DFT results

Within vdW-DF-C09, MgCd2Te3 [Cm, monoclinic] (Cm order) (remark: doubtful: it includes the strain energy of another functional's geometry) is found to have an energy relative to the Cc order of -0.383 meV/atom.